Substitutional scandium on the aluminum site in ordered AlSb0.75As0.25 (#215) (ordered alloy) was studied in r2SCAN+rVV10, where its Bader charge on Sc for defect charge state q = 0 equals 1.62 e.
Sc on Mg's site in MgZn7Se8 (F-43m) (an ordered alloy) was studied in r²SCAN, where its Bader charge on Sc for defect charge state q = +1 equals 1.79 e.
Sc on Al's site in Al8SbAs7 (F-43m) (an ordered alloy, on the 16e site with 4 As neighbours at a mean 2.48 Å) was studied in r²SCAN, where its Bader charge on Sc for defect charge state q = 0 equals 1.70 e.